| Compound | System | Theory | Remark | Result |
|---|---|---|---|---|
| reaction Mo(C6H6)2* + O* → Mo(C6H6)* + cyclo[CH(O)CHCHCHCHCH]* on Mo(110) precovered with 9.1 O per nm² | slab cell with a surface area of 1.75 nm² | harmonic transition-state theory on r²SCAN+rVV10//rev-vdW-DF2 | the same calculation in rev-vdW-DF2 missed its lab check on clean surfaces' barriers; the barrier may be far too high, as the path may not begin at the reactant's lowest pose; a lower path, on which other bonds change too, may exist; DFT didn't follow the whole path; may be too fast, as any rise to the separated fragments isn't counted | lg(kf/s⁻¹) at 200 °C, site-normalised, unit coverages -5.4; lg(kf/s⁻¹) at 300 °C, site-normalised, unit coverages -2.3; lg(kf/s⁻¹) at 400 °C, site-normalised, unit coverages 0.0 |
| the reaction CH3C(CH2)C(CH3)CH2O* + O* → CH3C(CH2)C(CH3)CHO* + OH* on Ru(10-15) | - | harmonic transition-state theory on rev-vdW-DF2 | this method missed its lab check on barriers | lg(kf/s⁻¹) at 200 °C, site-normalised, unit coverages -4.6; lg(kf/s⁻¹) at 300 °C, site-normalised, unit coverages -1.6; lg(kf/s⁻¹) at 400 °C, site-normalised, unit coverages 0.6; log10 kb (s⁻¹ per site, unit coverages) at 300 °C -5.5 |